| Formula | Space group | Case | Theory | Work function [eV] |
|---|---|---|---|---|
| Ba$_4$Sr$_3$Ca$_2$ | C2/m, no. 12 | (010) surface, film 6.7 angstroms in thickness | optB88-vdW | 2.63 |
| Y$_3$PtAu$_2$In$_3$ | P-62m, no. 189 | (10-10) surface, film 19.9 angstroms in thickness | GGA-PBEsol | 3.59 |
| LaAlGe$_2$ | - | (001) thin film, about 7 Å thick, orientation given in the ordered crystal's axes, with tin in place of the outermost aluminum | vdW-DF-cx | 4.09 |
| Ca$_2$Ir$_2$Al$_3$ | C2/m, no. 12 | (100) surface, film 9.4 angstroms in thickness | GGA-PBEsol | 3.46 |